formula  symmetry  case  functional  remark  result
ZrSiO4  I41/amd  F on O's site next to F on O's site, charge +1, spin 1/2, about C2 symmetry, nucleus: Si with 4 O at 1.61 to 1.63 Å, 3.6 Å from the atom with the most spin, mean of 2 alike  DFT-HSE06  this charge is never the stable one  net spin on the atom (in its Voronoi cell) 0.005 electrons; net p spin on the atom (in its PAW sphere) 0.002 electrons; net d spin on the atom (in its PAW sphere) 0.002 electrons
pyrrole adsorbed on bare monoclinic ZrO2(-111)  -  associative (non-dissociative) adsorption at 0.75 nm⁻²  rev-vdW-DF2//r2SCAN+rVV10  -  adsorption energy (negative if bound) -1.09 eV
amorphous phase of TiSi2O6  -  one triplet O2 molecule  PBE0-D3(BJ) on r2SCAN+rVV10 geometries  not checked against measurements; a learned potential made the glass; the search can miss sites where the gas takes an electron or reacts  solution energy at the lowest site (from the free gas, negative if bound, median over 5 cells) -0.23 eV
surface reaction SiBr2Cl2(a) → SiBrCl2(a) + Br(a) on the Si termination of HfSi(210) (unit cell axes b < c < a)  -  -  RPBE//rev-vdW-DF2  the reactant is unbound in this method, so this means little  activation barrier from the adsorbed reactant 0.30 eV
SiI2CH3(ads) → SiICH3(ads) + I(ads) on Ti5Si3(0001) with mixed Si/Ti termination  -  -  RPBE//rev-vdW-DF2  the program warned about an electronic state; no saddle was found on the path  energy of the proposed path's top above the adsorbed reactant 0.59 eV
bare Au(111) slab  -  Si atom (in SiH3; bonded to 3 H, and to Au of the surface) of the adsorbed product of the step SiH4 → SiH3* + H*, surface coverage 0.86 nm⁻²  PBEsol ΔSCF on r2SCAN+rVV10 geometries  its lab check passed, but had no case like this; the real surface's full reconstruction is left out; the product may have lower forms  core-level Si 2p3/2 binding energy (from the Fermi level, calibrated to one measured line) 99.26 eV
fcc Ir Σ7(321)[-111] symmetric tilt GB with H solute  -  interstitial solute, 3.62×10¹⁴ atoms/cm²  r2SCAN + Landauer transport  this method missed its lab check on pure metals' clean boundaries; may not be converged  specific resistance added to the clean boundary's -0.054 fΩ m²; specific resistance 0.701 fΩ m²; mean electron reflection probability 58.4 %; Landauer conductance per area 0.8335 ×10¹⁵ S/m²
wurtzite gallium mononitride  -  Ga-site Fe neighboring N-site P, charge 0, spin 5/2, about C3v symmetry, nucleus: Ga with 4 N at 1.94 to 1.96 Å, 4.8 Å from the atom with the most spin  PBEsol on HSE06 geometries  -  quadrupole coupling eQVzz/h of ⁶⁹Ga 3.92 MHz; net spin on the atom (in its Voronoi cell) 0.005 electrons
gaseous HfCl4(thf)  -  name: tetrachloro(tetrahydrofuran)hafnium  G0W0@ωB97X-D3(BJ)//ωB97X-D3(BJ)  not checked against measurements  binding energy of occupied level 19 (counted from the highest, with levels of like energy grouped) 20.9 eV; binding energy of occupied level 20 (counted from the highest, with levels of like energy grouped) 24.0 eV; binding energy of occupied level 21 (counted from the highest, with levels of like energy grouped) 24.3 eV; binding energy of occupied level 22 (counted from the highest, with levels of like energy grouped) 24.5 eV; binding energy of occupied level 23 (counted from the highest, with levels of like energy grouped) 24.8 eV; binding energy of occupied level 24 (counted from the highest, with levels of like energy grouped) 26.2 eV
layered hexagonal (held flat) GaN with Be on 4.17% of the cation sites and Zr on 4.17% of the cation sites  -  stress-free, one quasi-random Ga44Be2Zr2N48 cell  DFT-r2SCAN  not checked against measurements  energy relative to the wurtzite phase 433.7 meV per formula unit
Ge migration along the N-terminated Cu(111)/TiN(111) coincidence interface  -  4:3 coincidence cell, rotation angle 30°, TiN strained by -2.4% and -2.4%  RPBE  the same calculation in r2SCAN missed its lab check; an idealized interface  migration barrier of the pair of substitutional Ge and a vacancy on Cu sites (along [-101]) 0.82 eV; migration barrier of the pair of substitutional Ge and a vacancy on Cu sites (along [1-21]) 0.82 eV
wurtzite aluminium nitride  -  Al-site Ca neighboring a H interstitial, lowest-energy configuration for each charge state  DD-r2SCAN  the pair may not be bound; not checked against measurements  lowest principal value of the elastic dipole (positive if it expands the crystal) (charge -2, Fermi level at the valence band top) 8.6 eV; middle principal value of the elastic dipole (positive if it expands the crystal) (charge -2, Fermi level at the valence band top) 30.5 eV; highest principal value of the elastic dipole (positive if it expands the crystal) (charge -2, Fermi level at the valence band top) 32.1 eV
CCH2NH2 on the mixed cobalt/silicon-terminated CoSi2 (110) surface  -  -  RPBE//rev-vdW-DF2  the same calculation in rev-vdW-DF2 missed its lab check  formation energy (against CH4(g), NH3(g) and H2(g)) 3.01 eV
W72Si18C10 in the amorphous state  -  quenched from the melt, no thermal motion  LDA + Kubo-Greenwood on PBEsol geometries  the same calculation in r2SCAN missed its lab check on glasses; a learned potential made the glass  residual resistivity 153 μΩ cm
pristine Cu2O (111) facet  -  surface Cu atom (bonded to O, and to O of the adsorbate; 0.6 Å below the adsorbate-free surface's top heavy atom) beside intact adsorbed MeOH, surface coverage 0.81 nm⁻²  r2SCAN+rVV10  another termination may be more stable; the surface is metastable, as it has a lower form; includes a rearrangement of the slab  bond length Cu-O 1.85 Å; bond length Cu-O (to the adsorbate) 1.92 Å
clean rutile TiO2(110)  -  ordered monolayer of the thiol C11H22S (R-SH → RS* + H*, R = undec-10-enyl, H* on a surface anion)  rev-vdW-DF2  not checked against measurements; sensitive to the slab's thickness; a small difference, which magnifies errors; at one density or more, not every molecule is bonded to the surface; at one density or more, protons moved, so the layer isn't quite the equation's product  reaction energy per added molecule (on going from 3.49 to 5.23 per nm², negative if favourable) -0.9 eV